DFT results

encounter complex for gas-phase conversion of IrH2F4 and SiH4 into IrH3F3 and SiH3F by ligand exchange, in the doublet electronic state by ωB97X-D3(BJ) → silicon–fluorine distance for the bond that the reaction forms 1.75 angstrom, Mayer bond order of the Si–F bond formed in the reaction 0.68
TS of the ligand exchange SiF4(g) + TiCl4(g) → SiClF3(g) + TiCl3F(g), singlet pathway by ωB97X-D3(BJ) → interatomic distance R(Si-F) of the cleaving bond 1.74 angstrom, Si-F Mayer bond order (breaking bond) 0.73, interatomic distance R(Ti-Cl) of the cleaving bond 2.37 angstrom, Ti-Cl Mayer bond order (breaking bond) 0.69, incipient Si–Cl bond distance 2.30 angstrom, BO_Mayer(Si–Cl) of the forming bond 0.66